[AM05] lanthanum yttrium molybdenum oxide (LaYMo2O8) in I-4m2 (remark: doubtful: it includes the strain energy of another functional's geometry): energy of mixing from LaMoO4 and YMoO4 in the I41/amd structure = 13.48 meV/atom